First-principles data

monoclinic hafnium oxide, complex formed by a Ti dopant on a Hf site and an In dopant on a Hf site (Ti(Hf)–In(Hf)), charge 0, spin 1/2, about C1 symmetry, nucleus: Hf with 7 O at 2.03 to 2.24 Å, 3.94 Å from the atom with the most spin; PBEsol on HSE06 geometries (remark: hardly checked against measurements for such a metal; a lower, rearranged state exists; the isotropic part lacks core polarization); ¹⁷⁷Hf isotropic hyperfine parameter a_iso: -2.84 MHz; axial part (A∥ − A_iso)/2 of the ¹⁷⁷Hf hyperfine tensor: -0.07 MHz